r2SCAN+SOC predicts that the Ge2SbTe4(110) surface (C2/m) (film 3.9 angstroms in thickness) (remark: doubtful: it includes the strain energy of another functional's geometry) has a surface energy per unit area of 0.2 J m-2.
hybrid DFT (HSE06) gives the PtPd3(100) surface (I4/mmm) (film 5.8 angstroms in thickness) a calculated VBM–CBM gap of 0.0 eV.
r2SCAN+SOC predicts that the (010) surface of MgPtPd4 (Cmmm) (17.4 Å film) (remark: doubtful: it includes the strain energy of another functional's geometry) has a surface energy per unit area of 1.7 J m-2.
SOGGA11 predicts that a neutral P interstitial in PdPS (P213) (24-atom cell, from the pure elements) (remark: doubtful: it includes the strain energy of another functional's geometry) has a formation enthalpy of 2.3 eV.
hybrid DFT (HSE06) predicts that the (100) surface of Ir3Cu4Al3 (P2/m) (22.5 Å film) has a calculated VBM–CBM gap of 0.0 eV.
SevenNet-l3i5 (machine-learned potential) predicts that La6GeTe3S2 (C2/m) (remark: without LO-TO splitting) has a highest phonon wavenumber at q = 0 (without LO–TO splitting) of 214 cm⁻¹.
DFT (r2SCAN) predicts that Hf substituting for W (site 2 of 2) in W2Mo7Pt3 (Pm) (1 in 4) has a density of states N(E) averaged over approximately EF ± 0.4 eV of 0.817 states/eV per atom.
DFT (r2SCAN) gives a bromine atom occupying an oxygen lattice site (Br_O) (site 5 of 5) in BaIrO3 (barium iridate) (C2/c) (1 out of 18) a unit cell dimension a of 5.753 Å, a b of 10.11 Å, a cell length c of 14.64 Å, an average distance from the dopant site to its 2 nearest neighbors of 2.507 Å and a change in cell volume per atom of 3.783 %.
r2SCAN+rVV10 predicts that a copper atom occupying a nickel lattice site (Cu_Ni) (next to 4 Mn and 8 Ni) in MnNi6Ga (P4/mmm) (1 out of 24) has a density of states N(E) averaged over approximately EF ± 0.4 eV of 0.626 states/eV per atom, a spin polarization around the Fermi energy of -33.27 %, a net spin magnetization integrated over the cell of 25.48 μ_B and a highest spin magnetic moment among all atomic sites of 3.629 μ_B.
DFT (r2SCAN) gives an arsenic atom occupying a sulfur lattice site (As_S) (site 5 of 8) in MgCd4Zn3S8 (P3m1) (1 out of 24) (remark: doubtful: the moment doesn't fit the electron count, so bands are partly filled on this k-mesh) a net spin magnetization integrated over the cell of 0.752 μ_B and a highest spin magnetic moment among all atomic sites of 0.206 μ_B.
HSE12 gives MoAl5 (C2/c) a density of states N(E) averaged over approximately EF ± 0.4 eV of 0.205 states/eV per atom.
PET-OMat-S (machine-learned potential) gives SrGaAlS4 (P4/nbm) (remark: without LO-TO splitting) a highest phonon wavenumber at q = 0 (without LO–TO splitting) of 469 cm⁻¹.
r2SCAN+rVV10 gives the Zr2NiAsP(11-20) surface (P63/mmc) (film 7.6 angstroms in thickness) a surface energy per unit area of 2.1 J m-2.
DFT (r2SCAN) gives Rb2PdSSe (Imm2) an electron effective mass of 0.73 m₀.
sX-LDA predicts that MgAlInTe4 (Ama2) has a mh* (harmonic average over directions) of 0.471 m₀.
hybrid DFT (HSE06) predicts that the Pd2InSb(010) surface (P21/c) (film 9.4 angstroms in thickness) has an electron work function of 4.4 eV.
HSE06+D3 gives a free-standing 2D crystal of TaSe2H (R3m) (3L) (remark: doubtful) an ionization potential of 6.1 eV.
r2SCAN+SOC predicts that CaLa2CBi (P4/mmm) has a density of states N(E) averaged over approximately EF ± 0.4 eV of 0.490 states/eV per atom.
rev-vdW-DF2 gives the (001) surface of Lu2ZrO5 (Cmcm) (10.7 Å film) (remark: doubtful: it includes the strain energy of another functional's geometry) a surface energy per unit area of 1.5 J m-2.
PBEsol+DMFT gives Pt substituting for V in VTe2 (P-3m1) (1 in 9) a maximum PM-phase persistent d-shell moment of 1.496 μ_B and a max. instantaneous d moment of 2.303 μ_B.
DFT (r2SCAN) gives a sulfur atom occupying a selenium lattice site (S_Se) (3-fold site) in a sheet of Bi2Sb2Se3Te3 (1 out of 6) a substitution energy E_sub of 0.1 eV.
r2SCAN+D3(BJ) predicts that Pt3Cu4Al (R3m) has a density of states N(E) averaged over approximately EF ± 0.2 eV of 0.461 states/eV per atom.
r2SCAN+D3(BJ) gives an arsenic atom occupying a sulfur lattice site (As_S) (site 2 of 2) in Hf2TaS4Se2 (P-3m1) (1 out of 16) a density of states N(E) averaged over approximately EF ± 0.4 eV of 0.253 states/eV per atom.
HSE06+D3(BJ) gives As substituting for S (site 3 of 4) in Hf3NbS8 (P-3m1) (1 in 24) a substitution energy E_sub of 3.4 eV.
DFT (r2SCAN) predicts that the Mg2Ir3Zn6(001) surface (C2/m) (film 9.5 angstroms in thickness) has a density of states N(E) averaged over approximately EF ± 0.2 eV of 0.344 states/eV per atom.
hybrid DFT (HSE06) predicts that the RuNi4Ga5(110) surface (P4/mmm) (film 6.2 angstroms in thickness) has a calculated VBM–CBM gap of 0.0 eV.
hybrid DFT (HSE06) gives the (110) surface of ZrIr2Zn (Fm-3m) (8.9 Å film) a density of states N(E) averaged over approximately EF ± 0.2 eV of 0.389 states/eV per atom.
PBE0 predicts that P substituting for Se in MgAl2Se4 (I-42m) (1 in 20) has a calculated E_LUMO − E_HOMO of 2.487 eV, a net spin magnetization integrated over the cell of 1 μ_B and a highest spin magnetic moment among all atomic sites of 0.469 μ_B.
PBEsol+DMFT gives a nickel atom occupying a silver lattice site (Ni_Ag) (site 4 of 4) in Ag4CdGe2S7 (Cc) (1 out of 8) a maximum PM-phase persistent d-shell moment of 0.925 μ_B and a max. instantaneous d moment of 1.037 μ_B.
LDA (VWN) gives a sheet of LaPtI (P-3m1) (1 layer) a calculated VBM–CBM gap of 1.2 eV.
DFT (PBEsol) gives Mg4RhAu2Ag (R-3m) a heat of formation of -0.5 eV atom⁻¹.
r2SCAN+D3(BJ) predicts that a neutral gallium-on-sulfur antisite defect (Ga_S) in Ga2SeS (R-3m) (32-atom supercell) (remark: doubtful: the moment doesn't fit the electron count, so bands are partly filled on this k-mesh) has a net spin magnetization integrated over the cell of 0.778 μ_B and a highest spin magnetic moment among all atomic sites of 0.144 μ_B.